[rev-vdW-DF2 on r²SCAN+rVV10 geometries] borophosphosilicate glass with three B and two P to 14 Si (modelled as Si28B6P4O75), reaction Si-O + H2 → Si-H + H-O of one molecule with one Si-O bond, at one 1.62 Å bond picked for a low product, with the attacked Si bonded to 4 O, and the leaving O to 1 B and 1 Si at an angle of 121° to the bond (remark: the same calculation in r2SCAN+rVV10 missed its lab check on reaction energies; the glass is a bond-switching model; other bonds change too; includes a lasting rearrangement of the glass): ΔrE relative to the infinitely separated molecule and glass, negative if exoergic = 0.45 eV
[r²SCAN] amorphous form of Ga2O3, Ga atom (bonded to 4 O; to 5 O without the defect; 3.02 Å from the defect) at an O vacancy holding one H (charge +1; as H on metal; the missing O was bonded to 3 Ga; nearest metals Ga at 1.7 Å, Ga at 1.8 Å, Ga at 2.4 Å, Ga at 3.0 Å and Ga at 3.1 Å) (remark: such values missed their lab check; a learned potential made the glass; includes a lasting rearrangement of the glass): ⁷¹Ga QCC (C_Q) = 22.5 MHz, asymmetry ηQ of the quadrupole coupling tensor = 0.76
[PBE0-D3(BJ)//ωB97X-D3(BJ)] reaction of BBr3 with HI to form BBr2I and HBr in the gas phase: ΔH of reaction at 298 K = 14.1 kJ mol⁻¹
[HISS] diamond-cubic Ge in Fd-3m, No. 227, monovacancy paired with a fluorine interstitial defect (v_Ge–F_i), total spin moment of 2 μB in the -1 charge state and 1 μB in the -2 charge state (remark: the spin is unsure; the carrier changes its orbital on the way; one vibration describes it poorly; such barriers missed their lab check, and real ones can be far lower): Marcus barrier for conduction-band electron capture by the -1 charge state = 0.03 eV, Marcus barrier height for hole trapping at the defect with charge -2 = 0.64 eV
[scalar-relativistic CCSD(T)] an isolated pair of neutral Zr and Pd atoms, lowest electronic state found, relative to the separate atoms (remark: not checked against measurements): interaction energy at a separation of 1.5 Å = 14.69 eV, interaction energy at a separation of 1.6 Å = 7.606 eV, interaction energy at a separation of 1.8 Å = 0.442 eV, interaction energy at a separation of 2 Å = -2.175 eV
[r²SCAN+rVV10] amorphous HfO2 with 6.7 OH per nm², reaction O-H* + Hf(OtBu)4 → O-Hf(OtBu)3* + tBuOH (Hf(OtBu)4 = tetrakis(tert-butoxo)hafnium) at a full inhibitor layer of aniline (bound by aniline + OH* → C6H6N* + H2O; 4.2 per nm²), 1.19 nm² cell (remark: a surface atom is drawn up, over an unknown barrier; an unconfirmed saddle; one patch of a glass that a learned potential made): Bader net atomic charge of the reacting H at the saddle point = 0.64 e, Bader net atomic charge of the reacting Hf at the saddle point = 2.66 e
[B2GP-PLYP-D3(BJ)//ωB97X-D3(BJ)] gas-phase dissociative electron attachment e⁻ + ZrF2(NMe2)2 → ZrF(NMe2)2⁻ + F (remark: not checked against measurements): thermodynamic threshold energy at 0 K = 6.37 eV
[r²SCAN] Ni3Sn in Pmmn, No. 59, a < c < b: a = 4.224 Å, unit cell dimension b = 5.279 Å, cell length c = 4.495 Å
[optB88-vdW on rev-vdW-DF2 geometries] bare anatase TiO2(101), ordered monolayer of the phosphonic acid C18H39O3P (R-PO(OH)2 → RPO3H* + H*, R = octadecyl, H* on a surface anion), 3.45 molecules per nm², 2 per cell (remark: this kind of calculation missed its lab check; such changes were mostly too negative): surface-dipole contribution to the work function change on coating (vacuum-level step, no band bending) = -1.32 eV
[r²SCAN] Ru in P6_3/mmc, No. 194, under negative hydrostatic pressure (remark: past the first instability in r2SCAN): lowest phonon frequency at 10% mean linear strain (small-supercell wavevectors, translational modes excluded, negative if imaginary) = -2.13 THz
[RPBE + Boltzmann transport] half-Heusler NiZnSb (remark: the same calculation in r2SCAN missed its lab check): phonon-limited electrical resistivity at 295 K = 10.2 μΩ-cm, phonon-limited electrical resistivity at 373 K = 13.1 μΩ-cm, phonon-limited electrical resistivity at 673 K = 23.8 μΩ-cm
[HSE06 + Boltzmann transport with a constant mean free path] SrHg2In2 in I4/mmm, No. 139, cell and coordinates from the r²SCAN meta-GGA (remark: the same calculation in r2SCAN missed its lab check; a component's sign depends on the scattering that is assumed): low-field ordinary Hall constant at 295 K for a field applied along the a direction (positive if hole-like) = 2.46 ×10⁻¹⁰ m³/C, initial slope dρ_H/dB of the ordinary Hall resistivity at 295 K for B ∥ c (negative if electron-like) = 1.06 ×10⁻¹⁰ m³/C, directionally averaged low-field Hall coefficient R0 at T = 295 K = 1.99 ×10⁻¹⁰ m³/C
[LAK with a full core hole on r²SCAN geometries] indium zinc oxide (amorphous, 1 In per 3 Zn), O atom (neighbours Zn at 2.00 Å (which has 4 O), Zn at 2.02 Å (4 O), Zn at 2.13 Å (4 O), In at 2.16 Å (5 O)), quenched structure 1, no defects, broadening of 1 eV, energy axis shifted so the ZnO peak matches experiment (remark: not checked against measurements; a learned potential made the glass): O K-edge absorption cross section at the 1st of 3 peaks = 0.94 Mb, O K-edge absorption cross section at the 2nd of 3 peaks = 1.05 Mb, O K-edge XANES intensity at the top of peak 3 of 3 (as a cross section) = 0.83 Mb
[ωB97M-V//ωB97X-D3(BJ)] the gas-phase dissociation SiCl2(NH2)⁻ → SiCl2⁻ + NH2 (remark: not checked against measurements): ΔE of dissociation at 0 K = 3.88 eV
[r²SCAN] fluorine interstitial (F_i) in amorphous In-Zn oxide with In:Zn = 5:1, EF = E_CBM, μ = ½E(F2) (remark: a learned potential made the glass; not checked against measurements): SD of E_form over sites (charge state -1) = 0.26 eV
[B2GP-PLYP-D3(BJ)//ωB97X-D3(BJ)] gas-phase dissociative ionization e⁻ + EtNH2 → CH3CHNH2 + H⁺ + 2 e⁻, parent molecule: ethylamine (remark: this method's mean absolute error is over its lab check's limit): thermodynamic threshold energy at 0 K = 17.35 eV